Q: What does the RPA on formation and cohesion (on r2SCAN's orbitals) give for Mg2BN2Br (C2/c)?
A: The E_f (RPA) is -1.26 eV atom⁻¹ and the RPA cohesive energy is 4.43 eV atom⁻¹.

Task: estimate the the RPA on formation and cohesion (on r2SCAN's orbitals) result for tetragonal Ag₂MgS₄Sn (P4̄2m, #111) (remark: from white Sn).
Answer: E_f (RPA) -0.67 eV atom⁻¹

Task: estimate the the RPA on formation and cohesion (on r2SCAN's orbitals) result for hexagonal CZnZr₂ (P6₃/mmc, #194) (remark: from hcp Zr).
Answer: E_f (RPA) -0.58 eV atom⁻¹

Task: estimate the the RPA on formation and cohesion (on r2SCAN's orbitals) result for Co2C (Pnnm) (remark: from ferromagnetic hcp Co).
Answer: E_f (RPA) 0.22 eV atom⁻¹
Experimentally, it has a formation enthalpy of 4 kcal/mol (orthorhombic, 298 K).